Calculated properties

LAK on r²SCAN geometries predicts that a Ga atom (bonded to 4 O at 1.82 to 1.89 Å) (the higher in coupling of 2 such) in a-InGaZnO (In:Ga:Zn = 4:1:1) (no defects, quench #7) (remark: such values missed their lab check; a learned potential made the glass) has a C_Q(⁷¹Ga) of 13.1 MHz.